Computed values

Formula; Symmetry; Case; Method; Result
spinel CoFe2O4; Fd-3m; start: HSE06; spin-polarised G0W0@HSE06 (with PBE+U's spin-orbit coupling added); "Eg (HSE06+G0W0+SOC) 2.33 eV; conduction-band-edge exchange splitting ΔEex (G₀W₀/HSE06 + SOC) 2.12 eV; offset of the lowest unoccupied d level above the conduction band edge from HSE06-based G₀W₀ including spin-orbit coupling 0.00 eV"
VCrFeSb3; R3c; -; r²SCAN; bulk modulus 78 GPa